Ti2Ni2Al in #127
functional: MS-B86bl
computed band gap: 0.00 eV